DFT results

## LaNi2As2 (P4/nmm)
r²SCAN results
resistivity times mean free path along worst axis: 39.9 ×10⁻¹⁶ Ω m²

## Ti5Al2C3 MAX phase
r²SCAN results
bulk modulus: 159 GPa

## CrCo5Ga4 (P4/mmm)
r²SCAN results
site moments (Cr): 1.75 μB

## Mg7Bi3N2 (Cmmm, #65)
r²SCAN+rVV10 results
absorption of a small sphere in water (400 to 700 nm): 7.8 μm²/μm³
absorption of a small sphere in water (700 to 1350 nm): 7.5 μm²/μm³

## 1T-Li2MnO2
HSE results
computed band gap: 4.32 eV

## Sr2Ir3ZnSn4 (P-4m2, #115)
r²SCAN results
interband ε2 (3 eV): 6.8
interband ε2 (5 eV): 7.1

## Rb2HfS4 (Pbca, #61)
r²SCAN+rVV10 results
electron effective mass: 3.00 m_e

## Li2Si (R-3m, #166)
r²SCAN results
elastic constant (C11): 69.6 GPa
elastic constant (C12): 19.8 GPa
elastic constant (C13): 5.8 GPa
elastic constant (C33): 103 GPa
elastic constant (C44): 22.7 GPa
elastic constant (C14): 1.9 GPa

## Ca3Au4Ga4 (Immm, #71)
r²SCAN results
reflectance (450 nm): 60 %
reflectance (550 nm): 66 %
reflectance (633 nm): 72 %
reflectance (650 nm): 72 %

## EuSb2O4Cl (P4/mmm)
HSE results
computed band gap: 1.65 eV

## BaNiRhSn2 (I-4m2, #119)
r²SCAN results
interband ε2 (3 eV): 6.2
interband ε2 (5 eV): 6.6

## K2UGeS4 (P2/m, #10)
r²SCAN+rVV10 shifted to the HSE06 gap results
refractive index at 589 nm (perpendicular to the ab plane): 2.26
refractive index at 589 nm (along a): 2.57
refractive index at 589 nm (along b): 2.69